Computed values

crystal & space group & method & cell volume per atom [Å³ per atom] \\
\hline
Cd3NCl2I & Pm & vdW-DF3-opt2 & 26.9 \\
LaScSi2 & Amm2, No. 38 & SCAN & 22.2 \\